DFT results

compound  space group  case  method  remark  highest Γ-point phonon frequency [cm⁻¹]
TaS2  -  sheet, +2% biaxial strain in its plane  GGA-PBE  without LO-TO splitting  381
ordered HfSi1.5Ge2.5  I-4m2, no. 119  -  PET-MAD-S 1.6 (machine-learned potential)  without LO-TO splitting  374
ScAl2N3  P63mc  -  GGA-PBEsol  without LO-TO splitting  809
B2 cobalt aluminide  -  -2% (001) biaxial strain  GGA-PBE  without LO-TO splitting  341
BaSr2Hf3O9  P-3m1  -  SevenNet-0 (machine-learned potential)  without LO-TO splitting  795
ordered MgTe0.25Se0.25S0.5  Cm, no. 8  -  SevenNet-l3i5 (machine-learned potential)  without LO-TO splitting  321
GeSi2O6  C2  +3% uniaxial strain along [100]  GGA-PBE  without LO-TO splitting  1083
cubic calcium titanium oxide  -  at p = 3 GPa  rigid-ion Morse (force field)  without LO-TO splitting  772
HfTaC2  P4/mmm  -  GGA-PBEsol  without LO-TO splitting  644
PtCoSi4  R-3m, no. 166  -  PET-OMat-S (machine-learned potential)  without LO-TO splitting  377
Co2AgAl  P-6m2, no. 187  -  SevenNet-0 (machine-learned potential)  without LO-TO splitting  270
CrMnPGe  P3m1  -  PET-OMat-S (machine-learned potential)  not the ground state; without LO-TO splitting  411